First-principles data

amorphous In-Ga-Zn oxide (In:Ga:Zn = 2:1:2), O atom (bonded to 1 In and 2 Ga; 2.99 Å from the defect) at an O vacancy (charge 0; the missing O was bonded to 2 In and 1 Zn; nearest metals In at 1.7 Å, In at 1.9 Å, Zn at 2.0 Å, Zn at 2.9 Å and Ga at 3.6 Å); LAK on r2SCAN geometries (remark: such values missed their lab check; a learned potential made the glass); ¹⁷O quadrupolar coupling constant C_Q: 4.02 MHz